Computed values

## Si: the Si(001) surface with 1 Ge and 2 Si added, structure 6ba5b3
PBEsol results
energy referenced to the starting point: -0.90 eV